Simulation summary

1. WSi2 (I4/mmm), Ga_Si: r2SCAN (remark: not checked against measurements; may not be converged with the cell's size) solution energy (against bulk Ga and bulk Si) 0.39 eV